Computed values

harmonic transition-state theory on optB88-vdW//rev-vdW-DF2 predicts that the reaction Ti(NH3)F2* → Ti(NH2)F2* + H* on N/Ti-terminated TiN(100) (remark: the same calculation in rev-vdW-DF2 missed its lab check on barriers; the barrier may be too low, as DFT didn't follow the whole path) has a log10(k_1/s⁻¹), forward step, T = 200 °C of 6.7, a log10(k_1/s⁻¹), forward step, T = 300 °C of 7.7, a log10(k_1/s⁻¹), forward step, T = 400 °C of 8.3 and a 300 °C reverse rate constant per site at unit coverages, log10(k/s⁻¹) of 5.5. harmonic transition-state theory on r2SCAN+rVV10//rev-vdW-DF2 predicts that the reaction Al(N(CH3)2)2(dmap)* → Al(N(CH3)2)(dmap)* + N(CH3)2* on Al/Ni-terminated NiAl(110) (dmap: 1-dimethylamino-2-propoxide) (remark: the same calculation in rev-vdW-DF2 missed its lab check on barriers) has a log10(k_1/s⁻¹), forward step, T = 200 °C of 6.8, a log10(k_1/s⁻¹), forward step, T = 300 °C of 7.8, a log10(k_1/s⁻¹), forward step, T = 400 °C of 8.4, a 300 °C reverse rate constant per site at unit coverages, log10(k/s⁻¹) of 7.8 and a log10 of the reactive sticking probability at 300 °C of 0.0. harmonic transition-state theory on rev-vdW-DF2 gives the dissociation of adsorbed Al(N(CH3)2)2(Cp) into adsorbed Al(N(CH3)2)2 and adsorbed Cp on Al/Co-terminated CoAl(110) (remark: this method missed its lab check on barriers; the program warned about an electronic state) a log10(k_1/s⁻¹), forward step, T = 200 °C of 8.5, a log10(k_1/s⁻¹), forward step, T = 300 °C of 9.4 and a log10(k_1/s⁻¹), forward step, T = 400 °C of 10.1. harmonic transition-state theory on RPBE//rev-vdW-DF2 gives CHCHCHCC* dissociation into CHCHCH* and C2* on the Ni/Si-terminated NiSi(111) surface a log10(k_1/s⁻¹), forward step, T = 200 °C of -3.9, a log10(k_1/s⁻¹), forward step, T = 300 °C of -1.0, a log10(k_1/s⁻¹), forward step, T = 400 °C of 1.1 and a 300 °C reverse rate constant per site at unit coverages, log10(k/s⁻¹) of -1.1. harmonic transition-state theory on RPBE//rev-vdW-DF2 predicts that the reaction Al(CH3)3* → Al(CH3)2* + CH3* on Al/Sc-terminated Al3Sc(111) precovered with 8.6 Cl per nm² (1.16 nm² cell) (remark: may be too fast, as any rise to the separated fragments isn't counted; the reactant is unbound in this method, so this means little) has a log10(k_1/s⁻¹), forward step, T = 200 °C of -7.6, a log10(k_1/s⁻¹), forward step, T = 300 °C of -4.4 and a log10(k_1/s⁻¹), forward step, T = 400 °C of -2.2. harmonic transition-state theory on rev-vdW-DF2 gives N₂H₄* → 2 NH₂* on F-precovered Mo(110) (7.1 F/nm²) (1.12 nm² surface supercell) (remark: this method missed its lab check on clean surfaces' barriers; the layer rearranges into a higher form than its reference, and a lower one may exist) a log10(k_1/s⁻¹), forward step, T = 200 °C of 9.3, a log10(k_1/s⁻¹), forward step, T = 300 °C of 10.1, a log10(k_1/s⁻¹), forward step, T = 400 °C of 10.7 and a 300 °C reverse rate constant per site at unit coverages, log10(k/s⁻¹) of -8.5. harmonic transition-state theory on optB88-vdW//rev-vdW-DF2 predicts that AlH(CH3)2Br(ads) → AlH(CH3)Br(ads) + CH3(ads) on Al3Ti(110) with Al termination (remark: the same calculation in rev-vdW-DF2 missed its lab check on barriers; the saddle is mainly another motion than the bond's breaking) has a log10(k_1/s⁻¹), forward step, T = 200 °C of 9.9, a log10(k_1/s⁻¹), forward step, T = 300 °C of 10.3, a log10(k_1/s⁻¹), forward step, T = 400 °C of 10.7 and a 300 °C reverse rate constant per site at unit coverages, log10(k/s⁻¹) of 8.2. harmonic transition-state theory on r2SCAN+rVV10//rev-vdW-DF2 predicts that the elementary step C2H6_ad → 2 CH3_ad on Si-terminated NbSi2(10-12) (remark: the same calculation in rev-vdW-DF2 missed its lab check on barriers) has a log10(k_1/s⁻¹), forward step, T = 200 °C of -10.1, a log10(k_1/s⁻¹), forward step, T = 300 °C of -6.3, a log10(k_1/s⁻¹), forward step, T = 400 °C of -3.5, a 300 °C reverse rate constant per site at unit coverages, log10(k/s⁻¹) of -12.8 and a log10 of the reactive sticking probability at 300 °C of -18.3. harmonic transition-state theory on RPBE//rev-vdW-DF2 predicts that the reaction of adsorbed AlH(CH3)2Cl with adsorbed TiCl3 to give adsorbed Al(CH3)2Cl and adsorbed TiHCl3 on Al-terminated γ-TiAl(110) (remark: a bond is so stretched that an adsorbate may be little more than its pieces; may include the slab's own magnetism; the barrier may be far too high, as the path may not begin at the reactant's lowest pose; the path may not begin at the reactant's pose; no saddle, as the path falls straight to the products) has a log₁₀(k_1/s⁻¹), forward step, per site with θ = 1 for each adsorbed reactant, T = 200 °C of 6.4, a log₁₀(k_1/s⁻¹), forward step, per site with θ = 1 for each adsorbed reactant, T = 300 °C of 7.5 and a log₁₀(k_1/s⁻¹), forward step, per site with θ = 1 for each adsorbed reactant, T = 400 °C of 8.3. harmonic transition-state theory on optB88-vdW//rev-vdW-DF2 predicts that the reaction Ir(C2H4)2(Cp)* + O* → Ir(C2H4)2* + cyclo[CH(O)CHCHCHCH]* on Ir(111) (remark: the same calculation in rev-vdW-DF2 missed its lab check on barriers; only an estimate, as no saddle converged) has a log₁₀(k_1/s⁻¹), forward step, per site with θ = 1 for each adsorbed reactant, T = 200 °C of 9.2, a log₁₀(k_1/s⁻¹), forward step, per site with θ = 1 for each adsorbed reactant, T = 300 °C of 9.7, a log₁₀(k_1/s⁻¹), forward step, per site with θ = 1 for each adsorbed reactant, T = 400 °C of 10.1 and a 300 °C reverse rate constant per site at unit coverages, log10(k/s⁻¹) of -9.3. harmonic transition-state theory on RPBE//rev-vdW-DF2 gives the reaction Cu(acac)2* → Cu(acac)* + acac* on Al-terminated θ-CuAl2(001) precovered with 5.5 CH3 per nm² (1.83 nm² cell, acac: acetylacetonate) (remark: a bond is so stretched that an adsorbate may be little more than its pieces; the layer rearranges into a higher form than its reference, and a lower one may exist; the saddle has no imaginary mode on a rigid slab; the surface itself rearranges; may be too fast, as any rise to the separated fragments isn't counted; the reactant is unbound in this method, so this means little) a log10(k_1/s⁻¹), forward step, T = 200 °C of 7.8, a log10(k_1/s⁻¹), forward step, T = 300 °C of 8.7 and a log10(k_1/s⁻¹), forward step, T = 400 °C of 9.3. harmonic transition-state theory on r2SCAN+rVV10//rev-vdW-DF2 predicts that H abstraction from adsorbed cyclopentadiene by the Rh(211) surface to form Cp(ads) and H(ads) (remark: the same calculation in rev-vdW-DF2 missed its lab check on barriers; the slab's lower magnetic state isn't used) has a log10(k_1/s⁻¹), forward step, T = 200 °C of 8.5, a log10(k_1/s⁻¹), forward step, T = 300 °C of 9.3, a log10(k_1/s⁻¹), forward step, T = 400 °C of 9.8, a 300 °C reverse rate constant per site at unit coverages, log10(k/s⁻¹) of 4.7 and a log10 of the reactive sticking probability at 300 °C of 0.0. harmonic transition-state theory on RPBE//rev-vdW-DF2 gives the reaction CCHCHCHO* + O* → CCHCHCO* + OH* on W(110) a log₁₀(k_1/s⁻¹), forward step, per site with θ = 1 for each adsorbed reactant, T = 200 °C of -2.5, a log₁₀(k_1/s⁻¹), forward step, per site with θ = 1 for each adsorbed reactant, T = 300 °C of 0.2, a log₁₀(k_1/s⁻¹), forward step, per site with θ = 1 for each adsorbed reactant, T = 400 °C of 2.1 and a 300 °C reverse rate constant per site at unit coverages, log10(k/s⁻¹) of 5.6. harmonic transition-state theory on rev-vdW-DF2 gives the reaction CH3NCCH2* → CH3NCCH* + H* on Sc/Si-terminated ScSi(010) (axes c < a < b) (remark: this method missed its lab check on barriers) a log10(k_1/s⁻¹), forward step, T = 200 °C of 5.5, a log10(k_1/s⁻¹), forward step, T = 300 °C of 6.8, a log10(k_1/s⁻¹), forward step, T = 400 °C of 7.8, a 300 °C reverse rate constant per site at unit coverages, log10(k/s⁻¹) of 4.5 and a log10 of the reactive sticking probability at 300 °C of 0.0. harmonic transition-state theory on optB88-vdW//rev-vdW-DF2 gives the reaction RuCp2* → Ru(cyclo[CCHCHCHCH])(Cp)* + H* on Ru(0001) precovered with 1.9 (Cp) per nm² (1.59 nm² cell) (remark: the same calculation in rev-vdW-DF2 missed its lab check on clean surfaces' barriers; may be too fast, as any rise to the separated fragments isn't counted) a log10(k_1/s⁻¹), forward step, T = 200 °C of 12.7, a log10(k_1/s⁻¹), forward step, T = 300 °C of 12.7 and a log10(k_1/s⁻¹), forward step, T = 400 °C of 12.7. harmonic transition-state theory on RPBE//rev-vdW-DF2 predicts that the reaction TaCl3* → TaCl2* + Cl* on Al-terminated Al3Ta(110) (remark: may be bound too weakly, as this method favours another spin) has a log10(k_1/s⁻¹), forward step, T = 200 °C of 9.9, a log10(k_1/s⁻¹), forward step, T = 300 °C of 10.4, a log10(k_1/s⁻¹), forward step, T = 400 °C of 10.8, a 300 °C reverse rate constant per site at unit coverages, log10(k/s⁻¹) of 8.5 and a log10 of the reactive sticking probability at 300 °C of 0.0. harmonic transition-state theory on optB88-vdW//rev-vdW-DF2 gives HCN* → CN* + H* on the Si-terminated Mo3Si(110) surface (remark: the same calculation in rev-vdW-DF2 missed its lab check on barriers) a log10(k_1/s⁻¹), forward step, T = 200 °C of 4.7, a log10(k_1/s⁻¹), forward step, T = 300 °C of 6.3, a log10(k_1/s⁻¹), forward step, T = 400 °C of 7.4, a 300 °C reverse rate constant per site at unit coverages, log10(k/s⁻¹) of 11.9 and a log10 of the reactive sticking probability at 300 °C of 0.0. harmonic transition-state theory on r2SCAN+rVV10//rev-vdW-DF2 predicts that the reaction Cu(Cp)* + O* → Cu* + cyclo[CH(O)CHCHCHCH]* on Cu(111) (remark: the same calculation in rev-vdW-DF2 missed its lab check on barriers; the saddle is only one stage's, and another may be higher; DFT didn't follow the whole path) has a log₁₀(k_1/s⁻¹), forward step, per site with θ = 1 for each adsorbed reactant, T = 200 °C of -1.1, a log₁₀(k_1/s⁻¹), forward step, per site with θ = 1 for each adsorbed reactant, T = 300 °C of 1.3, a log₁₀(k_1/s⁻¹), forward step, per site with θ = 1 for each adsorbed reactant, T = 400 °C of 3.0 and a 300 °C reverse rate constant per site at unit coverages, log10(k/s⁻¹) of 10.1. harmonic transition-state theory on RPBE//rev-vdW-DF2 predicts that the surface dissociation step CH3C* + * → CH2C* + H* on Al/Ir-terminated IrAl(110) has a log10(k_1/s⁻¹), forward step, T = 200 °C of 1.3, a log10(k_1/s⁻¹), forward step, T = 300 °C of 3.1, a log10(k_1/s⁻¹), forward step, T = 400 °C of 4.4 and a 300 °C reverse rate constant per site at unit coverages, log10(k/s⁻¹) of 4.2. harmonic transition-state theory on optB88-vdW//rev-vdW-DF2 gives CH3CHCHC(ads) → CH3CCHC(ads) + H(ads) on the Co(0001) surface (remark: the same calculation in rev-vdW-DF2 missed its lab check on barriers) a log10(k_1/s⁻¹), forward step, T = 200 °C of 9.0, a log10(k_1/s⁻¹), forward step, T = 300 °C of 9.8, a log10(k_1/s⁻¹), forward step, T = 400 °C of 10.3 and a 300 °C reverse rate constant per site at unit coverages, log10(k/s⁻¹) of 8.9. harmonic transition-state theory on r2SCAN+rVV10//rev-vdW-DF2 predicts that the reaction CH3N(CH)CH* → CH3NCH* + CH* on Ni(111) (remark: the same calculation in rev-vdW-DF2 missed its lab check on barriers) has a log10(k_1/s⁻¹), forward step, T = 200 °C of 5.4, a log10(k_1/s⁻¹), forward step, T = 300 °C of 6.6, a log10(k_1/s⁻¹), forward step, T = 400 °C of 7.5 and a 300 °C reverse rate constant per site at unit coverages, log10(k/s⁻¹) of 2.0. harmonic transition-state theory on rev-vdW-DF2 predicts that the reaction cyclo[CH(SiH2)CHCHCHCH]* → cyclo[CH(SiH)CHCHCHCH]* + H* on Ru/Si-terminated CsCl-type RuSi(110) (remark: this method missed its lab check on barriers) has a log10(k_1/s⁻¹), forward step, T = 200 °C of 8.8, a log10(k_1/s⁻¹), forward step, T = 300 °C of 9.7, a log10(k_1/s⁻¹), forward step, T = 400 °C of 10.3 and a 300 °C reverse rate constant per site at unit coverages, log10(k/s⁻¹) of 10.4. harmonic transition-state theory on r2SCAN+rVV10//rev-vdW-DF2 gives the surface reaction CH3CH2CH(a) → CH3CH2C(a) + H(a) on the N termination of ε-TaN(10-11) (remark: the same calculation in rev-vdW-DF2 missed its lab check on barriers) a log10(k_1/s⁻¹), forward step, T = 200 °C of 9.6, a log10(k_1/s⁻¹), forward step, T = 300 °C of 10.1, a log10(k_1/s⁻¹), forward step, T = 400 °C of 10.5 and a 300 °C reverse rate constant per site at unit coverages, log10(k/s⁻¹) of 2.9. harmonic transition-state theory on rev-vdW-DF2 gives cyclo[CH(SiCl3)CHCHCHCH]* -> cyclo[CH(SiCl2)CHCHCHCH]* + Cl* on Si-terminated NiSi2(111) (remark: this method missed its lab check on barriers) a log10(k_1/s⁻¹), forward step, T = 200 °C of -1.4, a log10(k_1/s⁻¹), forward step, T = 300 °C of 1.0, a log10(k_1/s⁻¹), forward step, T = 400 °C of 2.8, a 300 °C reverse rate constant per site at unit coverages, log10(k/s⁻¹) of -5.2 and a log10 of the reactive sticking probability at 300 °C of -5.5.